compound & system & theory & remark & result \\
\hline
dissociation of adsorbed CH$_3$CH(CH$_3$)O into adsorbed CH$_3$C(CH$_3$)O and H on Ir(111) & - & RPBE//rev-vdW-DF2 & not checked against measurements & reaction energy for separately adsorbed reactants and products -0.04 eV \\
amorphous SiO$_2$ with 4.1 OH/nm² & reaction O-[C8H11O2Si]* + Ru(EtCp)2 → O-Ru(EtCp)* + [C8H11O2Si]EtCp (Ru(EtCp)2 = bis(ethylcyclopentadienyl)ruthenium) at a full inhibitor layer of trimethoxy(phenyl)silane (bound by SiPh(OMe)3 + H* → SiC8H11O2* + CH4O; 2.1 per nm²), 1.45 nm² cell & optB88-vdW//r2SCAN+rVV10 & not checked against measurements; one patch of a glass that a learned potential made; the separated products may be too high; the slab has a lower form & ΔE$_{rxn}$ (separated reactants → separated products) 3.45 eV \\
reaction between adsorbed Mo(acac)3 and one O adatom that leaves Mo(CH$_3$C(O)CC(CH$_3$)O)(acac)2 and OH bound to Mo(110) & acac: acetylacetonate & optB88-vdW//rev-vdW-DF2 & this method puts whole depositions too far uphill & reaction energy for separately adsorbed reactants and products 0.86 eV \\
reaction Ru(C2H5)Cl3* + H* → RuCl3* + C2H6* on the Ru(0001) surface & - & RPBE//rev-vdW-DF2 & this method puts whole depositions too far uphill & reaction energy for separately adsorbed reactants and products 0.21 eV \\